amorphous Mg₀.₉Zr₀.₁O₁.₁ on gallium nitride by r²SCAN (remark: a learned potential made the glass) → dielectric layer mass density 3.23 g cm⁻³, insulator's high-frequency relative permittivity ε∞ 3.06